DFT results

We ran r2SCAN+SOC on a sheet of AlSe and found that its E_f is -0.83 eV/atom.